First-principles data

An O atom (bonded to 2 Ga and 1 Zn; to 2 Ga and 2 Zn without the defect; 2.22 Å from the defect) at an O vacancy (charge +2; the missing O was bonded to 1 In, 1 Ga and 1 Zn; nearest metals Ga at 2.1 Å, Zn at 2.1 Å, In at 2.5 Å, Ga at 3.0 Å and Zn at 3.4 Å) in am-InGaZnO<sub>4</sub> was studied in HSE06 on r²SCAN geometries (remark: such values missed their lab check; a learned potential made the glass), where its C_Q(¹⁷O) equals 4.18 MHz.